First-principles data

HSE06 run on orthorhombic BaYCuPo3 (space group #63) finished: computed minimum direct band gap = 1.34 eV
HSE06, with the vacuum from r²SCAN+rVV10 run on tetragonal CdAl2Se4 (space group #121), (103)-oriented surface finished: HSE06 ionisation potential (IP) = 6.81 eV, HSE06 electron affinity of the most stable surface = 3.94 eV